SrCaO4 (space group C2) by HSE06+BSE => Eb (lowest direct exciton) 2.908 eV, photon energy of the first optically allowed exciton resonance 4.720 eV, refractive index n at 589 nm with electron-hole interaction 1.812
triclinic PS₂Se₂Tl (space group #1) by N12 (remark: doubtful: it includes the strain energy of another functional's geometry) => enthalpy of formation -0.12 eV per atom
orthorhombic ordered HfTe₀.₅Se₀.₅ (space group #74) by r2SCAN meta-GGA => near-Fermi-level density of states (DOS, window half-width ≈ 0.4 eV) 0.579 states/eV per atom
rhombohedral AlInO₆SnSr (space group #146) by mBJ (remark: doubtful) => hole effective mass (harmonic mean over directions) 3.220 m_e
rhombohedral Gd-Y-Ir-Ga compound GdY₃Ir₆Ga₂ (space group #160) by DFT (PBEsol) => near-Fermi-level density of states (DOS, window half-width ≈ 0.4 eV) 0.638 states/eV per atom, spin polarisation in the vicinity of the Fermi level -0.10 %, frequency of the highest optical mode at Γ in the computed cell 278.7 1/cm, maximum site-projected spin moment 6.966 μ_B, energy of mixing ΔE_mix (reference states: Y₂Ir₃Ga and Gd₂Ir₃Ga, both in space group R-3m) 0.570 meV/atom
In2GaAlN4 (space group Pm) by r2SCAN meta-GGA => atomic volume 13.2 Å³/atom
tetragonal Nb-Pd-Al compound NbPd₂Al (space group #123), P = 4 GPa by HSE06 hybrid DFT => atomic volume 14.7 Å³/atom
Ti2VSn (space group P4/mmm) by DFT (PBEsol) (remark: without LO-TO splitting) => highest phonon wavenumber at q = 0 (without LO–TO splitting) 283 1/cm
AlGa3O4F4 (space group P3m1) by rVV10 => conduction-band effective mass 0.32 m_e
orthorhombic CLiNO (space group #63) by r2SCAN+D4 => computed band-gap energy 4.78 eV
tetragonal Ag₂CdGeTe₄ (space group #82) by r2SCAN meta-GGA => computed band-gap energy 0.35 eV
tetragonal InS₄TeTl (space group #82) by PET-OMAD-S (machine-learned potential) => enthalpy of formation -0.22 eV per atom